We ran DFT-LDA on ordered Mg0.5Zn1.5Pt [P6/mmm, No. 191] and found that its volume is 15 Å³/atom.
We ran PET-OMat-S (machine-learned potential) on ScRhNiCu [F-43m] and found that its volume is 14 Å³/atom.
When BaTaO3 [Pm-3m, No. 221] is calculated with rMS-RPBEl, the volume is 14 Å³/atom.
We ran r2SCAN+D3(BJ)-ATM on ordered Cd0.4Hg0.6S0.2Te0.8 [Cm, No. 8] and found that its volume is 33 Å³/atom.